First-principles data

* Pd3Te2 (Cmcm), (131) surface: r²SCAN+rVV10 surface energy 0.8 J/m²
* Co4Ga3V (I4/mmm), (100) surface plane: r2SCAN surface energy 1.9 J/m²
* CaMn4Al8 (I4/mmm), (110) surface: r2SCAN surface energy 1.5 J/m²
* ScSe3Tl3 (P2_1/m), (100) surface plane: r²SCAN+rVV10 surface energy 0.2 J/m²
* GaMnNi3 (Cmmm), (010) surface plane: r2SCAN surface energy 1.9 J/m²
* F6HgNa2 (Pnnm), (011) surface plane: r2SCAN surface energy 0.3 J/m²
* BaCuDyTe3 (Cmcm), (001) surface plane: r²SCAN+rVV10 surface energy 0.6 J/m²
* K4Hf5O12 (P-3m1), (10-11) surface: r2SCAN surface energy 1.0 J/m²
* Ag4BaSr2 (Immm), (112) surface plane: r2SCAN surface energy 0.5 J/m²
* ScZr4N5 (I4/m), (001) surface: r2SCAN surface energy 1.6 J/m²
* FeSb2Sc6 (P-62m), (10-10) surface plane: r2SCAN surface energy 1.1 J/m²
* tetragonal tungsten bronze Ba3Nb5O15, (110) surface plane: r2SCAN surface energy 1.0 J/m²
* InGaBi2 (P-4m2), (101) surface: r²SCAN+rVV10 surface energy 0.5 J/m²
* AsSb3Te6 (P2_1/m), (001) surface plane: r²SCAN+D4 surface energy 0.2 J/m²
* B6Fe5 (Cmmm), (151) surface plane: r2SCAN surface energy 2.1 J/m²
* Ni3PdSi4 (P2_1/m), (001) surface plane, NSP calculation: r2SCAN surface energy 1.7 J/m²
* K2PdF4 (C2/m), (11-1) surface: r²SCAN+rVV10 surface energy 0.3 J/m²
* NiPZr2 (P2_1/m), (100) surface plane, NSP calculation: r2SCAN surface energy 2.0 J/m²
* Zr3Si (P42/n), (210) surface: r2SCAN surface energy 2.0 J/m²
* Ca2Ga2H2O8Si (I-42m), (312) surface plane: r²SCAN+rVV10 (remark: perhaps lowered by a distortion) surface energy 1.4 J/m²
* GaO3Sc (R-3), (10-17) surface plane: r2SCAN surface energy 1.3 J/m²
* Zn3MnS4 (I-42m), (102) surface: r²SCAN+rVV10 surface energy 0.7 J/m²
* Ti3V2Ge3 (P63/mcm), (0001) surface: r2SCAN surface energy 1.9 J/m²
* Cu2GeS3TeZn (Cm), (021) surface plane: r2SCAN (remark: may be polar) surface energy 0.5 J/m²